Calculated properties

C on O's site with added F near the interface of amorphous SiO2 on amorphous InGaZnO4, 5.4 Å into the amorphous InGaZnO4 from interface 1; r2SCAN meta-GGA (remark: one site in one model; includes a wider rearrangement of the stack; a lower state of another sort isn't counted; an unsure charge correction; not checked against measurements); detachment energy of fluorine as a free atom when the Fermi level lies at the valence band edge of amorphous InGaZnO4: 4.98 eV; binding energy with respect to atomic F (positive = exothermic binding) at EF = EV + Eg/2 of amorphous InGaZnO4: 5.73 eV
gallium zinc oxide (amorphous, 5 Ga per 1 Zn), O atom (bonded to 3 Ga; 3.51 Å from the defect) at interstitial H (charge +1; as a hydroxyl; nearest metals Ga at 2.4 Å, Zn at 2.5 Å, Zn at 2.5 Å, Ga at 2.6 Å and Ga at 2.8 Å); r2SCAN meta-GGA (remark: such values missed their lab check; a learned potential made the glass); ¹⁷O C_Q: 4.35 MHz; EFG tensor asymmetry: 0.42
NiSi (#62), Hf substitutional on Ni, rich limits set by the pure elements or spontaneous vacancies, ignoring other compounds; PBEsol on r2SCAN geometries (remark: not checked against measurements); heat of solution of bulk hafnium at the Ni-rich limit: 2.39 eV; heat of solution of bulk hafnium at the Si-rich limit: 1.21 eV
the reaction N2O* → N2* + O* on Mo(110) precovered with 1.7 C6H6 per nm², 1.75 nm² cell; harmonic transition-state theory on RPBE//rev-vdW-DF2; common logarithm of the rate constant of the back reaction in s⁻¹ per site, at 300 °C and unit coverages: -15.8; common logarithm of the reaction probability per surface collision from the gas phase at 300 °C, layer blocking not included: 0.0
HfN (#225), Zr solute, rich limits set by the pure elements or spontaneous vacancies, ignoring other compounds; r2SCAN meta-GGA (remark: this method missed its lab check); equilibrium activation energy for diffusion by the Hf vacancy mechanism, relative to its most stable site (Hf-rich limit): 5.63 eV; equilibrium activation energy Q for diffusion via Hf vacancies in the N-rich limit, measured from its lowest-energy site: 4.75 eV
hydroxylated α-Al2O3(0001) slab carrying 15.3 bridging OH groups per square nanometer of surface, surface O atom (bonded to 2 Al, and to Si of the adsorbate; level with the adsorbate-free surface's top heavy atom; one of 2 alike) beside the adsorbed product of the step O-H* + O-SiHCl2* → (O)2SiHCl* + HCl (earlier: SiHCl3 binds at O-H and loses Cl as HCl), coverage 0.73 per nm²; r2SCAN on r2SCAN+rVV10 geometries (remark: the product may have lower forms); net Bader charge of the oxygen atom in the ground state: -1.64 e; Bader charge on O in the core-hole state, including the charge of the hole: -0.94 e; full span of initial-state O 1s XPS shifts within the set of like atoms (highest − lowest): 0.12 eV
O vacancy in Ti3AlC(001)/m-HfO2(001)/Ti3AlC(001), 4.1 Å from the electrode's outer plane at interface 1, in the monoclinic HfO2, at a site bonded to 4 Hf, 7.5×10¹³ per cm²; HSE06 hybrid DFT (remark: one site in one model; includes a false magnetism of the electrode); Bader electrons gained by the electrode from the defect: -0.07; shortest distance between Hf atoms across the vacancy: 3.38 angstrom
amorphous SiO2 with a surface OH density of 4.1 nm⁻², band of the antisymmetric Si-O stretch of O bonded to C and Si (mixed with the skeletal bend at Si bonded to C and three O; O-C stretch of CH3 bonded to O; one mode per cell) at the reacting site after the step O-H* + Si(nPr)(OMe)3 → O-Si(nPr)(OMe)2* + MeOH, 1.5 nm² cell; rev-vdW-DF2 (remark: one small patch, and a learned potential made the glass; the product may have lower forms); mean bond length ⟨r⟩ of the stretching bonds: 1.651 angstrom
zircon-type HfSiO4, vanadium substitutional on Hf, net spin 2 μB at charge -1 and 3 μB at charge -2; HISS (remark: such barriers missed their lab check, and real ones can be far lower); Marcus barrier height for electron trapping at the defect with charge -1: 0.30 eV
wurtzite AlN (#186), O substitutional on N neighboring a Zr substitutional on Al, charge +1, spin 1/2, about Cs symmetry, nucleus: N with 4 Al at 1.90 to 2.00 Å and 1 Zr at 2.69 Å, 2.69 Å from the atom with the most spin; r2SCAN on HSE06 geometries; ¹⁴N NQCC: 0.76 MHz; integrated spin magnetization in the atom's Voronoi volume: 0.027 electrons
homogeneous gas-phase protolytic reaction between Ru(NH2)Cl3 and NH3 producing Ru(NH2)2Cl2 and HCl; r2SCAN-D4//ωB97X-D3(BJ) (remark: the same calculation in ωB97M-V missed its lab check on transition metals' reaction enthalpies); enthalpy change of the reaction at 298 K: 12.0 kJ mol⁻¹
H2F3⁻ attack on a Si(CH3)(OH)2-NHSiH3 cluster representing SiCN with Si–N bond rupture in aqueous medium, 3 further explicit waters, etchant at 1 mol/L, associative path; ωB97M-V/SMD//B3LYP-D4 (remark: this method missed its lab check); electronic energy of the pre-reaction complex with respect to the separated reactants: -55.0 kJ mol⁻¹; relative electronic energy of TS1 (Si–F bond forming, separated reactants = 0): -25.6 kJ mol⁻¹; electronic energy of INT (adduct) relative to infinitely separated reactants: -78.3 kJ mol⁻¹; electronic energy of the silicon–nitrogen bond cleavage transition state (TS2) referenced to the infinitely separated reactants: -74.3 kJ mol⁻¹; product complex (PC) electronic energy relative to infinitely separated reactants: -121.9 kJ mol⁻¹